Simulation summary

r2SCAN+rVV10 predicts that TaIrTe4 [No. 8] has an interband ε2 (3 eV) of 12 and an interband ε2 (5 eV) of 11. r²SCAN predicts that TiTaNi4 [No. 123] has an interband ε2 (3 eV) of 34 and an interband ε2 (5 eV) of 12. r²SCAN predicts that Pd3GaBi2 [No. 36] has an interband ε2 (3 eV) of 13 and an interband ε2 (5 eV) of 6.2. r²SCAN gives TaNbRhPt [No. 47] an interband ε2 (3 eV) of 16 and an interband ε2 (5 eV) of 12.